DFT results

Compound & Symmetry & Functional & Remark & Energy of mixing from FeNi5P and FeNi5As in the P4/mmm structure [meV/atom] \\
\hline
ordered FeNi5As0.5P0.5 & I4/mmm & WC & doubtful: it includes the strain energy of another functional's geometry & 8.622 \\